DFT results

r²SCAN predicts that Mo2Co3 (R-3m) has a N(E) within ~0.2 eV of E<sub>F</sub> of 0.813 states/eV per atom, an electron spin polarization in an energy window around E<sub>F</sub> of -20.87 % and a largest atomic spin magnetic moment of 1.853 μ_B. PET-OMat-S (machine-learned potential) predicts that Mo<sub>3</sub>Co<sub>2</sub>Ni (P-6m2) (remark: doubtful: the cell is unstable against strain in DFT) has a bulk elastic modulus of 222 GPa. r²SCAN predicts that Ti<sub>8</sub>NiHg<sub>3</sub> (P4/mmm) has an E<sub>form</sub> of -0.16 eV/atom. GGA-PBEsol gives TaCo<sub>6</sub>Ti<sub>5</sub> (Cmmm) (at p = 20 GPa) a magnetic moment per atom of 0.00 Bohr magnetons per atom. GGA-PBEsol predicts that YFe<sub>2</sub>Ge<sub>2</sub> (I4/mmm) (+1.5% biaxial strain parallel to (001)) has a cell volume per atom of 15.6 Å3/atom. BEEF-vdW gives NS2 (Im-3) a bulk elastic modulus of 6 GPa. PBEsol+D3(BJ) gives MgAlInS<sub>2</sub>Te<sub>2</sub> (C2) a CBM effective mass of 0.26 m₀. HSE predicts that Pd<sub>4</sub>NiAgIn<sub>6</sub> (I4/mmm) has a N(E) within ~0.4 eV of E<sub>F</sub> of 0.234 states/eV per atom.